InBi2NaO6 (P3, No. 143), element: Bi by r²SCAN, harmonic → RMS displacement of Bi along one axis at 298 K (r2SCAN) 0.075 Å